Simulation summary

compound & symmetry & system & functional & remark & result \\
\hline
intermetallic Hf$_2$Pt$_2$In & P4$_2$/mnm & - & DFT-r2SCAN & - & volume per atom 19.1 A^3/atom \\
(101) intermetallic MnSn$_2$ surface & I4/mcm & - & DFT-r2SCAN & - & work function 4.16 eV \\
PbMgTeO$_6$ & P$\bar{3}$1c & - & DFT-r2SCAN & - & volume per atom 11.8 A^3/atom \\
LiSr$_2$Mg$_2$AlN$_4$ & P2$_1$/c & - & r²SCAN+U ΔSCF, scaled to measurement & - & predicted lowest Ce³⁺ 4f → 5d excitation energy 1.85 eV \\
titanium rhenium silicide Ti$_3$Re$_{23}$Si$_3$ & R3m & element: Si & DFT-r2SCAN & - & specific surface energy of the easiest face in its most favourable termination 2.31 J/m² \\
yttrium bismuth oxide Y$_3$Bi$_{13}$O$_{24}$ & R3 & - & DFT-r2SCAN & - & volume per atom 17.3 A^3/atom \\
(001) AgInSnSe$_2$S$_2$ surface & Imma & - & DFT-r2SCAN & may be polar & surface formation energy 0.47 J/m² \\
ZnAlON & Pca2$_1$ & - & DFT-HSE06 & - & theoretical minimum direct band gap 3.67 eV \\
scandium rhodium sulfide Sc$_3$RhS$_6$ & C2/c & - & r²SCAN+D4 & - & rigidity modulus 39 GPa; Young modulus 98 GPa \\
Co2NiSn3 & Cmmm & (221) surface & DFT-r2SCAN & - & surface formation energy 1.16 J/m² \\
scandium selenide Sc$_2$Se$_3$ & Fddd & - & r²SCAN+rVV10 & - & volume per atom 23.9 A^3/atom \\
VReSi4 & Cmmm & - & DFT-r2SCAN & - & formation energy per atom -0.44 eV atom⁻¹ \\
CaYScHfO$_6$ & Pc & - & DFT-HSE06 & - & volume per atom 12.5 A^3/atom \\
C4H & P-3m1 & - & DFT-HSE06 & - & theoretical E$_g$ 4.88 eV \\
lithium strontium lead oxide Li$_6$Sr$_2$PbO$_6$ & R$\bar{3}$ & - & DFT-r2SCAN & - & area-weighted mean surface energy from the Wulff construction 0.46 J/m²; surface area fraction of the dominant form on the equilibrium crystal shape 96 %; equilibrium crystal shape (ECS) flatness 1; elongation of the equilibrium crystal shape 1.3; degree of sphericity of the equilibrium crystal habit 0.81; formation energy of a 5 nm nanoparticle -2.008 eV atom⁻¹ \\
ZnInAl$_2$AsSe$_4$ & P1 & N-on-Se substitution (NSe) & the study of a defect (r²SCAN+rVV10, against HSE06's band edges, with one trapped carrier's self-interaction removed) & - & ΔH$_f$ of the defect at E$_F$ = E$_{VBM}$ + E$_g$/2 in its most favorable growth limit 2.21 eV \\
Ba10Ni5Ta4O30 & R-3m & - & r²SCAN+U & - & volume per atom 14.1 A^3/atom \\
SrSmInSeS3 & Pnma & - & r²SCAN+rVV10 & - & formation energy per atom -1.86 eV atom⁻¹ \\
Sr$_{16}$AcBi$_7$Sc$_7$TaO$_{48}$ & P$\bar{1}$ & - & DFT-HSE06 & - & theoretical E$_g$ 3.42 eV \\
RbSrLa(PO$_4$)$_2$ & P6$_4$ & - & DFT-PBEsol & - & formation energy per atom -2.91 eV atom⁻¹ \\
SrHgS2 & Pnma & - & DFT-r2SCAN & - & volume per atom 26.2 A^3/atom \\
Be$_2$TeSe & Pna2$_1$ & - & DFT-HSE06 & - & theoretical E$_g$ 3.46 eV \\
barium palladium sulfide BaPdS & I4/mmm & - & DFT-r2SCAN & - & magnetic moment 0.00 Bohr magnetons per atom \\
Ba9Ge4O & I4/m & - & DFT-r2SCAN & - & volume per atom 36.3 A^3/atom \\